formula; space group; method; remark; ΔHf [eV atom⁻¹]
trigonal Co6PdNi; P3m1, no. 156; HSE06; doubtful: it includes the strain energy of another functional's geometry; -0.03
triclinic Sc4Ga2AlBN8; P1, no. 1; PBEsol; -; -1.19
rhombohedral Hf8C4N; R-3m, no. 166; LDA; doubtful: it includes the strain energy of another functional's geometry; -1.03
Ti2Pt; I4/mmm; r2SCAN+SOC; -; -0.76